* Ga3AsSb2 [Imm2], under uniaxial strain of -1.6% in the [100] direction: PBE lowest optical phonon at the zone centre (negative if imaginary) 54.08 cm⁻¹
* PbSi2C3 [P3m1]: PET-OMat-S (machine-learned potential) lowest optical phonon at the zone centre (negative if imaginary) 102.6 cm⁻¹
* tetradymite-type Sb2SeTe2 [R-3m], +0.75% shear strain between [11-20] and [0001]: PBE+D3(BJ) lowest optical phonon at the zone centre (negative if imaginary) 48.65 cm⁻¹
* InAlAsBi [Pmm2]: PBE lowest optical phonon at the zone centre (negative if imaginary) 39.13 cm⁻¹
* CuAl [P-6m2], under uniaxial strain of -0.75% in the [0001] direction: PET-OMAD-S (machine-learned potential) lowest optical phonon at the zone centre (negative if imaginary) 172.6 cm⁻¹
* CdHg2SeTe2 [P3m1]: Stillinger-Weber (force field) lowest optical phonon at the zone centre (negative if imaginary) 36.66 cm⁻¹
* TaMoN2 [R-3m]: PET-OMat-S (machine-learned potential) (remark: doubtful: it relaxed to a cell whose proportions differ from the given one's by over 8%) lowest optical phonon at the zone centre (negative if imaginary) -212.2 cm⁻¹
* 8H-ZnS, under uniaxial strain of +1.5% in the [0001] direction: r²SCAN lowest optical phonon at the zone centre (negative if imaginary) 33.77 cm⁻¹, mean electronic relative permittivity 5.428, long-wavelength refractive index (mean over directions) 2.330 [experiment: unstrained ZnS (phase not stated): electronic permittivity = 5.2; unstrained ZnS (zincblende, F-43m): refractive index = 2.25 (at 10600 nm)]
* HfZrO4 [P-4m2], under uniaxial strain of -1.5% in the [001] direction: PET-OMAD-S (machine-learned potential) lowest optical phonon at the zone centre (negative if imaginary) 109.1 cm⁻¹
* Cu2AuSn [F-43m]: PBE lowest optical phonon at the zone centre (negative if imaginary) 104.1 cm⁻¹
* BaSi [Cmcm], under 0.5 GPa: PBE lowest optical phonon at the zone centre (negative if imaginary) 74.38 cm⁻¹
* WMoSe4 [P-6m2]: GFN1-xTB (tight binding) lowest optical phonon at the zone centre (negative if imaginary) 20.23 cm⁻¹
* ScGa3O6 [R3]: GFN1-xTB (tight binding) lowest optical phonon at the zone centre (negative if imaginary) 111.1 cm⁻¹
* BaCd2P2 [P-3m1], (11-20) biaxial strain, ε_∥ = +1%, ε_⊥ = 0: PBE lowest optical phonon at the zone centre (negative if imaginary) 65.16 cm⁻¹
* HfTaW [Imma]: SevenNet-0 (machine-learned potential) lowest optical phonon at the zone centre (negative if imaginary) 37.35 cm⁻¹
* BaHg2P2 [I4/mmm]: PET-MAD-S 1.6 (machine-learned potential) lowest optical phonon at the zone centre (negative if imaginary) 35.54 cm⁻¹
* WN [P63mc]: PBEsol lowest optical phonon at the zone centre (negative if imaginary) 83.63 cm⁻¹
* 3C-SiC [F-43m], +1% biaxial strain in the (001) plane, other dimensions held: PBEsol lowest optical phonon at the zone centre (negative if imaginary) 768.0 cm⁻¹, mean electronic relative permittivity 7.127, long-wavelength refractive index (mean over directions) 2.670, birefringence (extraordinary less ordinary index) -0.007 [experiment: unstrained SiC (3C, F-43m): electronic permittivity = 6.52 (index squared extrapolated to zero photon energy, refractive index extrapolation); unstrained SiC (beta, F-43m): refractive index = 2.66 (at 568 nm); unstrained SiC (phase not stated): size of the birefringence = 0.043 (single crystal, at 589 nm)]
* InGa2AlS6 [R3]: SevenNet-l3i5 (machine-learned potential) lowest optical phonon at the zone centre (negative if imaginary) 49.33 cm⁻¹
* Sr2SbF [P4/mmm]: PBEsol lowest optical phonon at the zone centre (negative if imaginary) 50.19 cm⁻¹
* HfMoN2 [P-3m1]: SevenNet-l3i5 (machine-learned potential) lowest optical phonon at the zone centre (negative if imaginary) 85.73 cm⁻¹
* AlGaN2 [P3m1]: LDA lowest optical phonon at the zone centre (negative if imaginary) 184.6 cm⁻¹
* Zr3Mg [Pm-3n]: SevenNet-0 (machine-learned potential) lowest optical phonon at the zone centre (negative if imaginary) 71.08 cm⁻¹
* ZrSiS [P4/nmm], (001)-plane biaxial strain: +0.5%: LDA lowest optical phonon at the zone centre (negative if imaginary) 134.4 cm⁻¹